- pristine Ru(0001) against a methylated amorphous SiO2 model of SiOCH bearing 2.8 Si-CH3 and 1.4 OH groups per nm², initial uptake of bis(ethylcyclopentadienyl)ruthenium after the inhibitor 3-hexyne (100 Pa; a full layer wherever it stays), at 10 Pa precursor: transition-state theory on r2SCAN+rVV10 (no better than guessing on published processes) (remark: this method missed its lab check on sticking probabilities; first steps on ideal surfaces, not a film's selectivity; one patch of a glass that a learned potential made; the limits are for a further step that takes 1 s or no time; the slab may have a lower form; this approach missed its lab check on selectivity; uptake on Ru(0001) is rough; uptake on SiOCH may be too high) lower limit of log10 of the uptake-rate ratio Ru(0001)/SiOCH at 150 °C 2.2, log10(uptake rate on Ru(0001) / uptake rate on SiOCH) at 150 °C, upper limit 6.1